DFT results

With r2SCAN+U, we obtain for CaFeF₆ (Cc, no. 9) (metal: Li, role: cathode, start: crystal) a Li storage capacity down to 1.5 V of 511 mAh/g and a ΔV/V (Li half-cell, discharged to 1.5 V) of 5 %.